First-principles data

According to DFT-HSE06, a Be-for-Si substitution complexed with a Be-for-Si substitution in 4H-carborundum (4H polytype, charge -1, spin 1/2, on the hexagonal site of Si and the hexagonal site of Si, about C1 symmetry, nucleus: Be with 3 C at 1.80 to 1.81 Å, part of the defect, 3.86 Å from the atom with the most spin) has a smallest in absolute value of the three ⁹Be principal hyperfine couplings of -0.20 MHz, a principal ⁹Be hyperfine coupling of middle magnitude of 0.26 MHz and a ⁹Be hyperfine tensor principal value of greatest absolute size of 0.42 MHz. At the DFT-HSE06 level, Be on Al's site next to Li on Al's site in wurtzite AlN (P63mc) (charge -1, spin 1, about C1 symmetry, nucleus: Be with 4 N at 1.78 to 1.84 Å, part of the defect, 1.78 Å from the atom with the most spin) shows a smallest in absolute value of the three ⁹Be principal hyperfine couplings of 1.04 MHz, a principal ⁹Be hyperfine coupling of middle magnitude of 2.42 MHz and a ⁹Be hyperfine tensor principal value of greatest absolute size of 2.85 MHz. According to DFT-HSE06, a B-for-Ga substitution complexed with a Be-for-Ga substitution in GaN (gallium mononitride) (charge 0, spin 1/2, about Cs symmetry, nucleus: Be with 3 N at 1.70 to 1.71 Å, part of the defect, 2.83 Å from the atom with the most spin) has a smallest in absolute value of the three ⁹Be principal hyperfine couplings of -0.29 MHz, a principal ⁹Be hyperfine coupling of middle magnitude of 1.11 MHz and a ⁹Be hyperfine tensor principal value of greatest absolute size of 1.17 MHz.